First-principles data

Am6ZrO12 (R-3, #148) / DFT (r2SCAN) / field gradient Vzz (Zr): 12.1 ×10²¹ V/m² / field gradient's asymmetry (Zr): 0.00 / quadrupole coupling size (Zr): 51.5 MHz / highest NQR line (Zr): 15.5 MHz
sulvanite-type Cu3VTe4 / r2SCAN+rVV10 / field gradient Vzz (Cu): -1.57 ×10²¹ V/m² / field gradient's asymmetry (Cu): 0.00 / quadrupole coupling size (Cu): 8.33 MHz / highest NQR line (Cu): 4.16 MHz / field gradient Vzz (V): 0.00 ×10²¹ V/m² / field gradient Vzz (Te): -5.81 ×10²¹ V/m²
PtSe2 (R-3m) / r2SCAN+rVV10 / field gradient Vzz (Se): -8.51 ×10²¹ V/m² / field gradient's asymmetry (Se): 0.00
Rb2Ag2ThTe4 (C2/m, #12) / r2SCAN+rVV10 / field gradient Vzz (Rb): -1.28 ×10²¹ V/m² / field gradient's asymmetry (Rb): 0.11 / quadrupole coupling size (Rb): 4.12 MHz / highest NQR line (Rb): 2.06 MHz / field gradient Vzz (Ag): 1.68 ×10²¹ V/m² / field gradient's asymmetry (Ag): 0.62
BaMgBr4 (I4_1/a, #88) / r2SCAN+rVV10 / field gradient Vzz (Ba): -1.18 ×10²¹ V/m² / field gradient's asymmetry (Ba): 0.00 / quadrupole coupling size (Ba): 6.76 MHz / highest NQR line (Ba): 3.38 MHz / field gradient Vzz (Mg): 0.61 ×10²¹ V/m² / field gradient's asymmetry (Mg): 0.00
C5H4Br2CuN (P2_1/c, #14) / r2SCAN+rVV10 / field gradient Vzz (N): -6.97 ×10²¹ V/m² / field gradient's asymmetry (N): 0.24 / quadrupole coupling size (N): 3.44 MHz / highest NQR line (N): 2.79 MHz / field gradient Vzz (Cu): -5.55 ×10²¹ V/m² / field gradient's asymmetry (Cu): 0.42
Ca4BiSbI2 (P2/m, #10) / r2SCAN+rVV10 / field gradient Vzz (Bi): 11.2 ×10²¹ V/m² / field gradient's asymmetry (Bi): 0.13 / quadrupole coupling size (Bi): 115 MHz / highest NQR line (Bi): 19.1 MHz / field gradient Vzz (Sb): 5.15 ×10²¹ V/m² / field gradient's asymmetry (Sb): 0.13
Ba2Pd6GaB (R-3m, #166) / DFT (r2SCAN) / field gradient Vzz (Ba): -2.95 ×10²¹ V/m² / field gradient's asymmetry (Ba): 0.00 / quadrupole coupling size (Ba): 16.8 MHz / highest NQR line (Ba): 8.41 MHz / field gradient Vzz (Pd): -7.51 ×10²¹ V/m² / field gradient's asymmetry (Pd): 0.25
LaNi2AsN (Cmcm, #63) / DFT (r2SCAN) / field gradient Vzz (N): 4.56 ×10²¹ V/m² / field gradient's asymmetry (N): 0.41 / quadrupole coupling size (N): 2.26 MHz / highest NQR line (N): 1.92 MHz
Fe2Cl13 (P-1, #2) / r2SCAN+U+rVV10 / field gradient Vzz (Fe): 6.89 ×10²¹ V/m² / field gradient's asymmetry (Fe): 0.69
SrCaGa (C2/m) / DFT (r2SCAN) / field gradient Vzz (Sr): -1.99 ×10²¹ V/m² / field gradient's asymmetry (Sr): 0.98 / quadrupole coupling size (Sr): 14.6 MHz / highest NQR line (Sr): 2.24 MHz / field gradient Vzz (Ca): 1.25 ×10²¹ V/m² / field gradient's asymmetry (Ca): 0.10
CdMnH2Cl8 (C2/m, #12) / r2SCAN+U+rVV10 / field gradient Vzz (H): 1.53 ×10²¹ V/m² / field gradient's asymmetry (H): 0.08 / quadrupole coupling size (H): 0.106 MHz / highest NQR line (H): 0.081 MHz